DFT results

Calculations on the neutral Ta vacancy in trigonal ordered Ta0.5Nb0.5N (space group P-3m1) (biaxially strained by +1.2% in the (0001) plane, supercell of 32 atoms, pure-element chemical potentials) with DFT-PBE yield a formation energy of 1.2 eV. With r2SCAN+SOC, we obtain for a neutral Ti vacancy in TiTaSi4 (space group F222) (36-atom cell, from the pure elements) (remark: doubtful: it includes the strain energy of another functional's geometry) a formation energy of 4.0 eV. Calculations on neutral As on the Ga site in trigonal In2GaSbAs2 (space group P3m1) (24-atom cell, chemical potentials of the pure elements) with PBEsol+D3(BJ) (remark: doubtful: it includes the strain energy of another functional's geometry) yield a formation energy of 1.2 eV. Calculations on a neutral In-on-Sc antisite in ScPtIn (space group P31m) (27-atom cell, from the pure elements) with DFT-PBE (remark: doubtful: it includes the strain energy of another functional's geometry) yield a formation energy of 1.8 eV. With DFT-PBE, we obtain for neutral N in an interstitial position in tetragonal IrRhAl4 (space group I4/mmm) (24-atom cell, chemical potentials of the pure elements) a formation energy of -0.9 eV. Calculations on a neutral C vacancy (site 1 of 2) in graphite (C) (space group P63/mmc) (36-atom cell, from the pure elements) with optB88-vdW (remark: doubtful: it includes the strain energy of another functional's geometry) yield a formation energy of 7.8 eV. Calculations on a neutral native O interstitial in wurtzite MgO (space group P63mc) (36-atom supercell, Mg-rich conditions) with DFT-PBEsol yield a formation energy of 6.7 eV. Calculations on neutral As on the Ga site (site 1 of 4) in monoclinic InGa2As3 (space group Pm) (24-atom cell, chemical potentials of the pure elements) with DFT-r2SCAN yield a formation energy of 2.1 eV. With DFT-PBE, we obtain for neutral Li in an interstitial position in orthorhombic ordered In0.25Al0.75Sb (space group Pmm2) (32-atom cell, chemical potentials of the pure elements) (remark: doubtful) a formation energy of 0.0 eV. With PET-OMAD-S (machine-learned potential), we obtain for a neutral Pt vacancy in PtPdSe4 (space group P2/m) (24-atom cell, from the pure elements) (remark: doubtful: it includes the strain energy of another functional's geometry) a formation energy of 2.6 eV. Calculations on a neutral Mg-on-Zn antisite (site 2 of 2) in MgZn5O6 (space group P31m) (36-atom cell, from the pure elements) with DFT-PBE yield a formation energy of -2.5 eV. Calculations on the neutral Y vacancy (site 1 of 2) in monoclinic ordered YSc1.5In0.5N3 (space group Pm) (36-atom cell, chemical potentials of the pure elements) with MACE-MPA-0 (machine-learned potential) yield a formation energy of 7.2 eV. With r2SCAN+D3(BJ), we obtain for the neutral Li vacancy in cubic ordered Na0.25Li0.75H (space group Pm-3m) (32-atom cell, chemical potentials of the pure elements) a formation energy of 3.5 eV. Calculations on a neutral O vacancy (next to 1 Mg and 3 Zn) in MgZn3O4 (space group Amm2) (32-atom cell, from the pure elements) with SevenNet-l3i5 (machine-learned potential) yield a formation energy of 4.5 eV. With vdW-DF-cx, we obtain for neutral H in an interstitial position in orthorhombic TaWMo4P6 (space group Pmm2) (24-atom cell, chemical potentials of the pure elements) (remark: doubtful: it includes the strain energy of another functional's geometry) a formation energy of 0.3 eV. Calculations on neutral H in an interstitial position in cubic ThB6 (space group Pm-3m) (28-atom supercell, B-rich conditions) with PET-MAD-S 1.6 (machine-learned potential) yield a formation energy of 1.1 eV.